Crystal & Symmetry & Case & Method & Remark & Result \\
\hline
Mg$_{2}$SeTe(110) surface & I-42d & 8.8 Å slab & PBEsol & - & ionization potential 6.0 eV \\
In$_{2}$BiSe$_{4}$ & Imma & - & SevenNet-0 (machine-learned potential) & - & volume 30 Å³ per atom \\
Ti$_{6}$CoNi$_{2}$Pd$_{3}$ & Cmmm & - & r2SCAN+rVV10 & - & density of states within about 0.4 eV of the Fermi level 1.156 states/eV per atom \\
Mg$_{2}$Pt$_{4}$Pd$_{2}$B & I4/mmm & - & HSE06 & doubtful: it includes the strain energy of another functional's geometry & energy of formation -0.8 eV per atom \\
YScIn$_{2}$N$_{4}$ & I4/mmm & neutral interstitial F, 32-atom supercell, referenced to the pure elements & r2SCAN+D3(BJ)-ATM & - & defect formation energy -0.3 eV \\
Nb3Ru & Pm-3n & V substituting for Nb, 1 in 24 & r2SCAN+SOC & doubtful: it includes the strain energy of another functional's geometry & substitution energy 0.2 eV \\
MgCuP(110) surface & F-43m & 8.2 Å slab & HSE06 & - & surface energy 0.8 J/m² \\
Sr2Pt4Ga3Si & C222 & Ge substituting for Ga (4-fold site), 1 in 9 & LDA & doubtful: it includes the strain energy of another functional's geometry & substitution energy 0.1 eV \\
TaPd6Al & P4/mmm & - & PBEsol & - & volume 15 Å³ per atom \\
TiSTe & R-3m & isolated sheet, 1-layer-thick film & MS-PBEl & - & theoretical band gap 0.0 eV \\
Ti$_{4}$FeNi & - & slab model of the (110) surface, ~8 Å thick, outermost Fe replaced by Co & PBEsol & - & mean distance to the nearest neighbour 2.433 Å; height between the outermost atoms 6.211 Å; distance from a replaced site to the nearest atom of the rest of the film 2.399 Å \\
PdAuIn & R-3m & (11-20) surface, 6.6 Å film & r²SCAN & - & mean distance to the nearest neighbour 2.706 Å; distance between the film's outermost nuclei 4.795 Å; shortest distance between two atoms 2.640 Å \\
HfSeTe & P21/m & sheet, 1 layer & HSEsol & doubtful: this k-mesh is coarse for a metal & electron affinity 4.8 eV \\
Na3HoCl6 & P21/c & (010) surface, 7.2 Å film & PBEsol+SOC & - & ionization potential 6.4 eV \\
MgCdHg$_{3}$S$_{5}$ & R3m & - & HSE06 & - & theoretical band gap 1.1 eV \\
IrRhNi$_{2}$ & I-4m2 & Au atom occupying a Rh lattice site, 1 out of 9 & r²SCAN & - & substitution energy 1.2 eV \\
D88 Zr$_{5}$Si$_{3}$ & - & Li atom occupying a Si lattice site, 1 out of 12 & PET-OMat-S (machine-learned potential) & - & substitution energy 3.4 eV \\
MoNbAs$_{3}$ & C2/m & - & rev-vdW-DF2 & - & density of states within about 0.4 eV of the Fermi level 0.476 states/eV per atom \\
Pt8PdAl2 & P-1 & neutral Pt vacancy (site 4 of 4), 33-atom cell & r²SCAN & - & density of states within about 0.4 eV of the Fermi level 0.670 states/eV per atom \\
KNaTl$_{2}$Br$_{4}$ & P2/m & Pb atom occupying a Tl lattice site (site 1 of 2), 1 out of 8 & PBEsol & - & net spin moment of the cell 0.999 μB; largest spin moment on one atom 0.235 μB \\
SrVO$_{3}$(010) surface & P2$_{1}$/m & 4.0 Å slab & HSEsol & - & net moment 0.2 μB per atom \\
VFeIrRh & I-4m2 & Mo atom occupying a Fe lattice site, 1 out of 8 & PBEsol & doubtful & lattice constant a 3.796 Å; lattice constant c 7.219 Å; mean distance from the doped site to its 12 nearest neighbours 2.676 Å; change in volume per atom 1.082 % \\
Sr$_{5}$N$_{2}$Se$_{2}$(110) surface & C2/m & 9.2 Å slab & r²SCAN & - & theoretical band gap 1.0 eV \\
Sn$_{2}$Zr$_{3}$Se$_{8}$(110) surface & C2/m & 13.3 Å slab & HISS & doubtful: it includes the strain energy of another functional's geometry & surface energy 0.4 J/m² \\